Computed values

| Compound | Space group | Theory | Remark | ΔH$_f$ [eV atom⁻¹] |
|---|---|---|---|---|
| orthorhombic Ti$_4$Ni$_3$Cu | Pmmm | PET-OMat-S (machine-learned potential) | - | -0.28 |
| orthorhombic HfTi$_2$GeO$_8$ | Cmmm | r²SCAN+rVV10 | - | -3.07 |
| rhombohedral Cd$_3$ZnSeTe$_3$ | R3m | optB88-vdW | - | -0.47 |
| tetragonal TiTaNb | I4mm | r²SCAN-L | - | 0.06 |
| rhombohedral TlKF$_2$ | R-3m | PBEsol+D3(BJ) | - | -2.37 |
| Rb2Mg2H4ClF | I4/mmm | SG4 | - | -0.90 |
| hexagonal Sr$_2$AgAu$_3$Al$_6$ | P-6m2 | DFT (PBEsol) | - | -0.50 |
| Fe₄RuHf | F4̄3m, #216 | TPSS | doubtful: it includes the strain energy of another functional's geometry | -0.13 |